Calculated properties

rock salt CdO / PET-OMat-S (machine-learned potential) / longitudinal wave speed cL in a polycrystal 4.793 km s⁻¹ / polycrystalline transverse sound velocity 2.330 km s⁻¹ / Debye characteristic temperature from elastic data 325.8 K [experiment: Debye temperature = 255 K (NaCl structure, diffraction, neutral-atom scattering factors, X-ray Debye-Waller factors)]
CaTiF6 (#225), (001) slab, t_film = 16.5 Å / DFT (r2SCAN) / CBM depth below vacuum 4.66 eV